compound, functional, remark, result
gas-phase reaction BMe2Et → BHMe2 + C2H4, r2SCAN-D4//ωB97M-V, the same calculation in ωB97M-V missed its lab check; the saddle lies below the separated products, activation enthalpy at 298 K (one step) 140.1 kJ/mol
gas-phase reaction GeEt4 → GeHEt3 + C2H4, ωB97M-V//PBE0-D3(BJ), not checked against measurements, activation enthalpy at 298 K (one step) 372.0 kJ/mol; Gibbs energy of activation at 298 K and 1 bar (one step) 370 kJ/mol; Gibbs energy of activation at 500 K and 1 bar (one step) 367 kJ/mol; Gibbs energy of activation at 700 K and 1 bar (one step) 364 kJ/mol
gas-phase reaction InMe2(NHiPr) → InMe2(NH2) + propene, PBE0-D3(BJ), not checked against measurements, activation enthalpy at 298 K (one step) 258.4 kJ/mol; activation entropy at 298 K and 1 bar (one step) 2 J/(mol K)
the gas-phase abstraction In(CH3)3 + CH3 → In(CH2)(CH3)2 + CH4, PBE0-D3(BJ)//ωB97X-D3(BJ), the same calculation in ωB97M-V missed its lab check on activation energies, "activation enthalpy at 298 K (from separated reactants, doublet path) 34.6 kJ/mol"